First-principles data

| crystal | space group | method | remark | kinetic barrier to dissociation of surface-bound NH3 with the r2SCAN meta-GGA [eV] | energy barrier for dissociating gaseous NH3 on the surface (r²SCAN) [eV] | r2SCAN saddle-point energy for NH3 dissociation [eV] |
|---|---|---|---|---|---|---|
| FeGeRe2(112) slab | No. 119 | DFT (r2SCAN) | on (112), N next to Re, H to Fe and Re | 1.14 | 0.16 | 0.16 |